First-principles data

amorphous InGaZnO4 of low density (5.53 g/cm³), O atom (bonded to 2 Ga and 1 Zn at 1.85 to 1.99 Å), defect-free, quenched sample 1
functional: HSE06 on r2SCAN geometries
remark: such values missed their lab check; a learned potential made the glass
NQCC C_Q for ¹⁷O: 5.01 MHz